DFT results

ωB97X-D3(BJ) predicts that gaseous Ga(tBu)2 (name: bis(tert-butyl)gallium) has a Hirshfeld charge on the Ga atom of 0.29 e, a Hirshfeld charge on each tert-butyl ligand of -0.14 e, a Hirshfeld spin population on the Ga atom of 0.67 and a Hirshfeld spin population on each tert-butyl ligand of 0.16.
ωB97M-V//ωB97X-D3(BJ) predicts that the gas-phase dissociative electron attachment e⁻ + isoprene → CH2CHC(CH2)2⁻ + H (parent molecule: 2-methyl-1,3-butadiene) (remark: not checked against measurements) has a thermochemical threshold energy at 0 K of 3.16 eV.
ωB97M-V//PBE0-D3(BJ) gives the gas-phase reaction Pt(CO)3(PH3) → Pt(CO)2(PH3) + CO (remark: not checked against measurements) a bond dissociation enthalpy at 298 K of 55.9 kJ/mol, a Gibbs energy of reaction at 298 K and 1 bar of 4 kJ/mol, a Gibbs energy of reaction at 500 K and 1 bar of -32 kJ/mol and a Gibbs energy of reaction at 700 K and 1 bar of -67 kJ/mol.
B3LYP-D4/C-PCM gives the first intermediate in the aqueous cleavage of the Si-Si bond of Si(SiH3)F2-SiH3 (a cluster model of silicon) by HF2⁻ (3 further explicit waters, etchant at 1 mol/L, associative path; at this point: adduct) a Si-Si distance (bond to the leaving group) of 2.354 Å.